DFT results

According to HSE06 hybrid DFT, the (100) HfZrN₂O surface in #107 (4.0 Å thick film) has an E_vac − E_CBM of 1.65 eV.

At the HSE06 hybrid DFT level, the (001) ThPo₂Br₂ surface in #12 (13.5 Å thick film) (remark: doubtful: this k-mesh is coarse for a metal) shows an E_vac − E_CBM of 4.99 eV.

At the HSEsol level, lead on the antimony site (site 2 of 2) in a sheet of InSbSe (1 in every 12 substituted) (remark: doubtful) shows an E_vac − E_CBM of 4.78 eV.

According to HISS, the (11-20) surface plane of MgPbSnS₃ (magnesium lead tin sulfide) in #156 (9.9 Å thick film) has an E_vac − E_CBM of 3.39 eV.

At the r2SCAN meta-GGA level, the (100) surface of Ca2ZrO4 in Pbam (8.5 Å film) shows an E_vac − E_CBM of 3.00 eV.

According to TASK, the (001) surface of CeNbO4 in I41/a (5.6 Å film) has an E_vac − E_CBM of 2.55 eV.

According to HISS, the (110) surface plane of MgHfNi₂Bi₂ intermetallic in #122 (6.5 Å thick film) has an E_vac − E_CBM of 3.96 eV.

According to HSE06 hybrid DFT, the (10-10) surface of NaTl2CrCl6 in P-3m1 (11.9 Å film) has an E_vac − E_CBM of 3.50 eV.

At the HSE12 level, the (100) surface plane of PtSnS (platinum tin sulfide) in #29 (9.2 Å thick film) shows an E_vac − E_CBM of 4.30 eV.

According to optB86b-vdW, a sheet of GeBi₂S₄ in #166 (1 monolayer) has an E_vac − E_CBM of 5.25 eV.

At the HSE12 level, the (100) Al₃PAs₂ surface in #36 (11.9 Å thick film) shows an E_vac − E_CBM of 3.57 eV.

At the r2SCAN meta-GGA level, a neutral selenium monovacancy (next to 3 Bi) in a sheet of BiAsSe₃ (45-atom host supercell) shows an E_vac − E_CBM of 4.75 eV.